At the RPBE on rescaled r2SCAN geometries level, interstitial C paired with Ag substituting for Cu in Cu (copper) [Fm-3m] (108-site cell, d_pair = 2.16 Å, 4 host neighbors in common, CN(C–Cu) = 5) (remark: not checked against measurements) shows a binding energy (positive for attraction) of -0.398 eV.